Si, tellurium-bismuth pair (Te_Si–Bi_Si), charge +1, atom: Bi with 3 Si at 2.63 Å and 1 Te at 3.23 Å, part of the defect
functional: HSE06 ΔSCF on r2SCAN geometries
remark: such values missed their lab check, which had only other elements; one k-point can split like atoms by about 0.3 eV; the frozen core may make Bi's shifts too large
Bi 4f binding energy minus that of bismuth substituting for silicon in charge state +1: -0.75 eV